Calculated properties

HSE06 on HSE06+D3(BJ) geometries predicts that an S atom (bonded to 3 Mo at 2.38 to 2.39 Å; 3.1 Å from the defect's centre; 1.6 Å into the monolayer MoS2 from the interface) at S on O's site (charge 0; 1.0 Å into the amorphous Al2O3 from the interface) in a stack of amorphous Al2O3 on monolayer MoS2 (remark: one small model of the interface) has a ground-state IAO charge of S of -0.14 e.